Simulation summary

ordered Hf₀.₂Ti₀.₈N [C2/m], point defect Va_N⁰ (next to 6 Ti), 30-site supercell
functional: PBE
average outward breathing displacement of the defect's nearest neighbours: 0.107 Å
largest displacement magnitude among host-lattice atoms: 0.115 Å

CuPt-ordered In₀.₅Ga₀.₅P, point defect Ga_In⁰, 28-site supercell
functional: PBE
average outward breathing displacement of the defect's nearest neighbours: -0.139 Å
largest displacement magnitude among host-lattice atoms: 0.146 Å